With MACE-MPA-0 (machine-learned potential), we obtain for Li2Ca2BrCl5 (space group P1) a formation energy per atom of -2.22 eV per atom.

With PET-OMat-S (machine-learned potential), we obtain for TaWMoN3 (space group R3) a formation energy per atom of -0.64 eV per atom.

With DFT-HSE06, we obtain for C3Si7 (space group R3m) (remark: doubtful: this method may have relaxed the cell to another structure than the given one) a formation energy per atom of 0.34 eV per atom.

Calculations on Na2LiGaF6 (space group Fm-3m) with DFT (LDA) (remark: doubtful: it includes the strain energy of another functional's geometry) yield a formation energy per atom of -3.00 eV per atom.

With PET-OMat-S (machine-learned potential), we obtain for Eu2Pd4AsP3 (space group Amm2) a formation energy per atom of -0.89 eV per atom.

Calculations on MgCdZn3Te5 (space group Imm2) with DFT-r2SCAN yield a formation energy per atom of -0.65 eV per atom.

Calculations on Al2AuZn3 (space group R-3m) with DFT-HSE06 (remark: doubtful: it includes the strain energy of another functional's geometry) yield a formation energy per atom of 0.05 eV per atom.

Calculations on Mg3Ir2Cu (space group Cmmm) with DFT-HSE06 yield a formation energy per atom of -0.34 eV per atom.

Calculations on CsAlTe2 (space group C2/c) with optPBE-vdW yield a formation energy per atom of -0.91 eV per atom.

Calculations on Ba4ZnCdAs4 (space group Cm) with DFT-PBEsol yield a formation energy per atom of -0.95 eV per atom.

Calculations on HfAg5 (space group P4/mmm) with mBEEF yield a formation energy per atom of 0.01 eV per atom.

Calculations on Y2AsBi (space group P4/nmm) with DFT (LDA) (remark: doubtful: it includes the strain energy of another functional's geometry) yield a formation energy per atom of -0.80 eV per atom.

Calculations on Mg2Zn3Se2Te3 (space group R3m) with DFT (LDA) yield a formation energy per atom of -0.66 eV per atom.

Calculations on Bi2ZrO5 (space group Cmc21) with optB86b-vdW (remark: doubtful: it includes the strain energy of another functional's geometry) yield a formation energy per atom of -2.14 eV per atom.

With DFT-PBEsol, we obtain for Ge3Si (space group R3m) a formation energy per atom of 0.01 eV per atom.

Calculations on CoRh3Si8 (space group Pm-3m) with r2SCAN+rVV10 (remark: doubtful: it includes the strain energy of another functional's geometry) yield a formation energy per atom of -0.48 eV per atom.

With PET-MAD-S 1.6 (machine-learned potential), we obtain for Mg2ZnBi2 (space group P3m1) a formation energy per atom of -0.18 eV per atom.

With r2SCAN+SOC, we obtain for Si3Ge2Sn (space group P3m1) a formation energy per atom of 0.09 eV per atom.

In experiments on Mg2Ga (P-62c), the formation enthalpy is -35.1 kJ/mol, or -0.12126 eV/atom (referred to solid Mg and solid Ga). Calculations on Mg2Ga (space group P4/nmm) with DFT (LDA) (remark: doubtful: it includes the strain energy of another functional's geometry) yield a formation energy per atom of -0.10 eV per atom.

With DFT-HSE06, we obtain for Mg4LaY (space group F-43m) a formation energy per atom of -0.14 eV per atom.

Calculations on Cs3KI4 (space group Cmmm) with DFT-HSE06 yield a formation energy per atom of -1.73 eV per atom.

Calculations on VPd2Au (space group P4/mmm) with DFT-HSE06 yield a formation energy per atom of -0.22 eV per atom.

Calculations on Hf2SnGeO8 (space group Cmmm) with DFT-r2SCAN yield a formation energy per atom of -2.76 eV per atom.

Calculations on K2Ag4BiAs (space group Pmm2) with DFT-r2SCAN yield a formation energy per atom of -0.17 eV per atom.

Calculations on CaAuAl4Ge2 (space group R-3m) with r2SCAN+rVV10+SOC yield a formation energy per atom of -0.50 eV per atom.

With DFT-PBEsol, we obtain for Ag5Sn (space group R32) a formation energy per atom of -0.04 eV per atom.

Calculations on YAu4CuGa2 (space group P4/mmm) with DFT-HSE06 (remark: doubtful: it includes the strain energy of another functional's geometry) yield a formation energy per atom of -0.37 eV per atom.

Calculations on PdAgZnIn (space group F-43m) with DFT-HSE06 yield a formation energy per atom of -0.37 eV per atom.

With DFT-HSE06, we obtain for RuRh2Pt (space group P4/mmm) (remark: doubtful: it includes the strain energy of another functional's geometry) a formation energy per atom of -0.05 eV per atom.

Calculations on Sn3S5Se (space group P31m) with PET-OMAD-S+D3(BJ) (machine-learned potential) yield a formation energy per atom of -0.55 eV per atom.

With DFT-r2SCAN, we obtain for TiGe3C4 (space group P3m1) a formation energy per atom of 0.20 eV per atom.

With MACE-MPA-0 (machine-learned potential), we obtain for Mn2Hg2SeTe3 (space group P3m1) (remark: not the ground state) a formation energy per atom of -0.17 eV per atom.